Task: estimate the r2SCAN result for Ta5Ge3C in P63/mcm.
Answer: absorptive part ε2 of the interband dielectric function averaged from 800 to 2500 nm 44

Q: What does r2SCAN give for YTaSn in P4/nmm, #129?
A: The absorptive part ε2 of the interband dielectric function averaged from 800 to 2500 nm is 18.